First-principles data

r2SCAN predicts that P_Al at the Σ3 (112)[1-10] STGB in CsCl-type NiAl (solute on the Al site 3.6 Å away from the interface plane, boundary area of 0.80 nm² per solute atom) (remark: not checked against measurements) has a segregation energy E_seg (zero: solute substituting in bulk NiAl, negative: bound) of -0.05 eV.